DFT results

Q: What does LAK + Boltzmann transport with a constant mean free path give for Pd<sub>5</sub>InP (space group P4/mmm) (r2SCAN-optimized geometry) (remark: the same calculation in r2SCAN missed its lab check; a component's sign depends on the scattering that is assumed)?
A: The ordinary R<sub>H</sub> at 295 K (H ∥ a, low-field limit, negative if electron-like) is -2.12 ×10⁻¹⁰ m³/C, the R<sub>H</sub> (ordinary, B → 0, B ∥ c, T = 295 K, negative if electron-like) is 4.22 ×10⁻¹⁰ m³/C and the ordinary ⟨R<sub>H</sub>⟩ (295 K, B → 0, orientation average) is -0.003 ×10⁻¹⁰ m³/C.

Task: estimate the r2SCAN+rVV10 result for the ligand transfer O* + NbF5 → O-NbF4* + F*, which hands F to a top Al atom (originally bonded to 3 O) on bare α-Al2O3(0001) (1.37 nm² cell).
Answer: difference in zero-point energy between the transition state and the adsorbed state (TS minus adsorbed) -0.02 eV, ΔZPE of the transition state relative to the separated reactants 0.04 eV, zero-point vibrational energy correction to the adsorption energy before reaction 0.07 eV and ΔE<sub>ZPE</sub> for the reaction, from isolated reactants to product 0.04 eV

Q: What does r2SCAN meta-GGA give for polar orthorhombic (Pca21) Hf0.5Zr0.5O2 with Sc on 12.5% of the cation sites and compensating vacancies on 3.12% of the O sites ((111) film at -2% biaxial strain, one quasi-random Hf14Zr14Sc4O62 cell, single domain, axis 1 the long one and 3 along the polarization as counted from fluorite) (remark: not checked against measurements; the polar phase is strongly distorted)?
A: The elastic stiffness C<sub>11</sub> is 343 GPa, the elastic stiffness C<sub>22</sub> is 419 GPa, the elastic stiffness C<sub>33</sub> is 435 GPa, the elastic stiffness C<sub>23</sub> is 148 GPa, the elastic stiffness C<sub>13</sub> is 116 GPa and the elastic stiffness C<sub>12</sub> is 158 GPa.

Task: estimate the RPBE//rev-vdW-DF2 result for the reaction CH3N* → CH3* + N* on Al-terminated Al3Ta(110).
Answer: intrinsic activation energy of the surface step, from the adsorbed reactant 2.03 eV

Q: What does HSE06 on r2SCAN geometries give for an In atom (bonded to 6 O at 2.09 to 2.47 Å) in amorphous InGaZnO4 (defect-free, quenched sample 5) (remark: such values missed their lab check, which had only other elements; a learned potential made the glass)?
A: The ¹¹⁵In NMR quadrupolar coupling parameter C_Q is 141 MHz.

Q: What does RPBE give for Cu self-diffusion along the coincidence interface of Cu(111) with C-terminated 3C-SiC(-1-1-1) (matched at 13:9 surface cells, rotated by 13.9°, SiC strained by -1.4% and -1.4%) (remark: the same calculation in r2SCAN missed its lab check; an idealized interface)?
A: The Cu vacancy formation energy is 0.44 eV and the E<sub>f</sub>(Cu_i) is 2.25 eV.

Q: What does rev-vdW-DF2 give for the reaction PF* → F* + P* on Ru(0001) (remark: not checked against measurements)?
A: The ΔE<sub>r</sub> (each adsorbed species calculated separately) is 0.04 eV.

Q: What does r2SCAN on HSE06 geometries give for As on Si's site next to interstitial O in α-quartz SiO2 (space group P3221) (charge 0, spin 1/2, about C1 symmetry, nucleus: O with 1 Si at 1.61 Å and 1 As at 1.75 Å, 2.4 Å from the atom with the most spin) (remark: in a test radical the isotropic part was over 25% off the all-electron value)?
A: The isotropic ¹⁷O hyperfine constant A<sub>iso</sub> is -6.86 MHz and the ¹⁷O axial hyperfine parameter b with A∥ = a + 2b is -8.27 MHz.